First-principles data

rhombohedral Cd$_6$ZnSe$_3$Te$_4$ [R3m] | Stillinger-Weber (force field) | elastic tensor component C$_{44}$: 22.36 GPa | ν$_{VRH}$: 0.287 | longitudinal wave speed c$_L$ in a polycrystal: 3.738 km/s | isotropic aggregate V$_S$: 2.042 km/s | θ$_D$^el: 217.3 K
orthorhombic TiNb$_5$ [Cmmm], at 7.5 GPa | DFT (r2SCAN) | wavenumber of the lowest-lying optical phonon at the Brillouin zone centre (negative if imaginary): 100.3 cm-1
tetragonal Ti$_2$PdZn [I4/mmm] | vdW-DF3-opt1 | E$_f$: -0.4 eV per atom
hexagonal LuZr$_3$ [P-6m2] | DFT (PBEsol) (remark: doubtful) | intraband plasma frequency ω$_p$ (E ∥ c): 2.578 eV | ρλ along the c-axis: 22.75 10⁻¹⁶ Ω m²
tetragonal La$_2$PtMgN [P4/mmm] | optB86b-vdW | density of electronic states g(E) within roughly 0.2 eV on either side of the Fermi level: 0.519 states/eV per atom
trigonal Hf$_2$C [P-3m1] | DFT (r2SCAN) | density: 12.40 g/cm3 | ⟨d$_{NN}$⟩: 2.274 Å | lattice parameter a: 3.280 Å | c lattice constant: 5.302 Å | average Hf-site bond length (3 nearest neighbors): 2.274 Å
K3HF2 [Immm] | DFT (PBEsol) | conduction-band effective mass: 1.04 mₑ
cubic ZrV$_4$W [F-43m] | TM | average volume per atom: 15 A^3/atom
trigonal SbB$_3$P$_2$As$_2$ [P3m1] | DFT (r2SCAN) (remark: without LO-TO splitting) | highest phonon wavenumber at q = 0 (without LO–TO splitting): 773 cm-1
tetragonal AlN [P4$_2$/mnm], +2% biaxial strain in the (110) plane | DFT (r2SCAN) | strain perpendicular to the (110) plane: -1.118 %
Li4AgCl5 [R3m], -2% uniaxial strain along [1-100] | hybrid DFT (HSE06) | calculated E$_g$: 4.2 eV
rhombohedral MgZnPt$_2$O$_6$ [R3] | TASK | hole effective mass (harmonic mean over directions): 1.777 mₑ
triclinic ZnGa$_2$STe$_3$ [P1] | MS-B86bl | average volume per atom: 29 A^3/atom
BaSrPd4Sn4 [P-1] | PET-OMAD-S (machine-learned potential) | E$_f$: -0.7 eV per atom
cubic Zn$_6$HfO$_8$ [Fm-3m] | DFT (PBEsol) (remark: doubtful) | mean high-frequency relative permittivity: 5.082 | direction-averaged n(0): 2.254
cubic WIr$_3$ [Pm-3m] | hybrid DFT (HSE06) | density of electronic states g(E) within roughly 0.2 eV on either side of the Fermi level: 0.531 states/eV per atom | Fermi-surface average of v$_F$: 5.446 10⁵ m/s
rhombohedral BaTiO3 [R3m], +1.5% uniaxial strain along [11-20] | rigid-ion Morse (force field) (remark: doubtful) | elastic strain energy: 1.993 meV/atom | longitudinal stress in uniaxial tension (+) or compression (−): 3.308 GPa
monoclinic InZn$_2$ [C2/m] | vdW-DF-cx | E$_f$: 0.1 eV per atom
rhombohedral Na$_5$Ge$_2$ [R-3m] | SevenNet-0 (machine-learned potential) (remark: without LO-TO splitting) | highest phonon wavenumber at q = 0 (without LO–TO splitting): 178 cm-1
tetragonal CoAlRuCu [I4/mmm] | PBEsol+SOC | net spin moment: 0.4 μ_B/atom
MgHgSi2As4 [I-4], on the lattice of MgHgSi2P4 | M05-2X | calculated min. direct gap: 3.872 eV
cubic Mn$_3$Ir [Pm-3m] | DFT (r2SCAN) | E$_f$: -0.1 eV per atom
hexagonal PtCu$_3$ [P6$_3$/mmc] | DFT (PBEsol) | B$_0$: 194 GPa
rhombohedral SrAlGaB$_2$O$_7$ [R3], +3% biaxial strain in the (0001) plane | DFT (PBEsol) | calculated min. direct gap: 4.208 eV